Calculated properties

crystal & space group & method & result & expt. \\
\hline
calcite-type ScBO$_3$ & R-3c & HSE06 & calculated band gap 6.34 eV & - \\
rock salt TaC & Fm-3m & r²SCAN & elongation of the equilibrium crystal habit 1; flatness of the crystal's equilibrium form 1; proportion of the equilibrium particle surface occupied by the dominant facet type 100 %; weighted surface energy of the Wulff shape 1.68 J/m²; formation energy of a 5 nm nanoparticle -0.514 eV per atom & TaC (phase not stated): mean surface energy 1.29 J/m² (1373 K) \\